Q: What does HSE06 give for LaCO in C2/m?
A: The calculated largest spacing between adjacent energy levels near the Fermi level is 4.488 eV and the calculated E$_{gap}$ (HOMO-LUMO) is 4.488 eV.

Task: estimate the PBEsol result for the (100) face of Ba$_2$ZnBi$_2$ in Cmc2$_1$ (9.7 Å film).
Answer: average nearest-neighbor distance 2.993 Å, slab thickness between the outermost nuclei 7.933 Å and shortest interatomic contact 2.711 Å

Q: What does r2SCAN+rVV10 give for the (11$\bar{2}$0) face of Ni$_2$CuIn$_2$ in P3m1 (4.2 Å film)?
A: The surface formation energy is 1.31 J/m2.

Task: estimate the HISS result for ZnPb$_3$Se$_4$ in Pm$\bar{3}$m (remark: doubtful).
Answer: density of electronic states g(E) within roughly 0.4 eV on either side of the Fermi level 0.108 states/eV per atom